| compound | symmetry | system | theory | remark | result |
|---|---|---|---|---|---|
| ordered inverse spinel zinc orthostannate | #91 | arsenic replacing tin | DFT-r2SCAN | - | nearest-neighbor As-O distance (charge state +1) 1.83 Å; displacement of As from the lattice site in charge state +1 0.04 Å |
| β-gallium(III) oxide | - | arsenic replacing oxygen, Wyckoff letter i, multiplicity 4, bonded to 3 Ga, mean bond length 1.87 Å | DFT-HSE06 | this charge state isn't settled | nearest-neighbor As-O distance (charge state +7) 1.71 Å; displacement of As from the lattice site in charge state +7 2.45 Å |